Calculated properties

Cd6SSe2Te3 [Pm] / HISS / effective mass of electrons 0.13 mₑ